Simulation summary

* Cu1 Ga1 O1 Se1 (space group P3m1, trigonal), pressure: 5 GPa: HSE03 computed band-gap energy 0.71 eV
* Fe1 Hf1 Mn1 Sn2 (space group I-4m2, tetragonal): PBEsol+DMFT computed band-gap energy 0.00 eV
* ordered Mg0.25Cd0.75S0.25Se0.75 (space group P3m1, trigonal): r²SCANh computed band-gap energy 2.07 eV
* Mg1 Mn1 O6 Te1 (space group P312, trigonal): HSE06 hybrid DFT (remark: not the ground state) computed band-gap energy 3.75 eV